HSE06 gives the (101̄1) surface plane of rhombohedral Sr₁₄Sn₃As₁₂ (R3, no. 146) (outermost layer Sr, subsurface As, from the bulk band edges) an EA of 2.49 eV.
HSE06 predicts that C migration by the interstitial mechanism in CdTe (zinc-blende, charge 0, unpaired electrons: 2) (remark: If the spin changes on the way, to 0 unpaired electrons, the barrier in r2SCAN could be as low as 0.78 eV; If the spin changes on the way, to 0 unpaired electrons, the barrier in HSE06 could be as low as 0.80 eV; In earlier runs, with structures that HSE06 relaxed itself, its barrier was 1.00 eV, so r2SCAN's may not suit this or the later methods; this method missed its lab check) has a migration energy E_m for 3D transport of 1.12 eV.
r2SCAN with HSE06 band edges predicts that Co on Ta's site in Ta3N5 (Cmcm) (site 4c at 0 0.2 0.25) (remark: further charges may be stable) has a 300 K emission peak width (FWHM) for capture of a CBM electron by the -1 charge state of 0.51 eV.
r2SCAN predicts that the (100) surface plane of α'-distrontium silicate (outermost layer a half-occupied layer of Sr₂O₂, subsurface Sr, O, 2 O, Si, Si, 2 O, O, Sr and Sr₂O₂) has a computed band gap at the surface of 3.43 eV.
r2SCAN+rVV10 gives a neutral vacant N site in orthorhombic Zn(dca)2 (ZnC₄N₆) (Pnma, no. 62) (site 4c at 0.16 0.25 0.8, N-rich) a formation energy before relaxation of 3.45 eV and a variation of the total magnetic moment of 1 μ_B.
r2SCAN gives indium dissolved at low concentration in tetragonal dimolybdenum nitride (Mo₂N) (I4₁/amd, no. 141) (remark: it replaces Mo) a solution energy E_sol at solute saturation of 1.71 eV and a volume change ΔV of 5.3 Å³ per solute atom.
HSE06 gives the (001) surface plane of tetragonal cadmium oxyorthosilicate (Cd₃SiO₅) (P4/nmm, no. 129) (outermost layer a half-occupied layer of Cd, subsurface O, from the bulk band edges) an ionization energy of 5.50 eV.
r2SCAN+rVV10 with HSE06 band edges predicts that Zn on Mg's site in MgZnSe2 (R3m) (in the growth that favours it most) has a defect formation energy at the valence band maximum (q = 0) of -0.06 eV.